crystal	system	theory	remark	ΔE_ads for the molecularly adsorbed state (negative = stable) [eV]
aminated m-HfO₂(001) (3.8 μ-NH₂ and 3.8 μ-OH per nm²)	HfCl4 adsorbed on a full inhibitor layer of aniline (bound by aniline + NH2* → C6H6N* + NH3; 3.8 per nm²), less one molecule per cell,, 1.06 nm² supercell	HSE06-D3(BJ)//r2SCAN+rVV10	not checked against measurements; the slab has a lower form	-2.24